First-principles data

Crystal	Space group	Case	Theory	Binding energy of one added H atom [eV]	Volume that one added H atom takes up [Å³]	Change of the cell's net moment with one H atom added [μB]
Co$_2$Ni	Pnma	H$_{i}$	DFT-r2SCAN	-0.23	2.2	-0.50